DFT results

Task: estimate the HSE06+D3(BJ) result for GdFClI (R3m).
Answer: formation energy from the elements -2.93 eV atom⁻¹

Q: What does r2SCAN+rVV10+SOC give for At4Ca4Cl3F (#121)?
A: The formation energy from the elements is -2.22 eV atom⁻¹.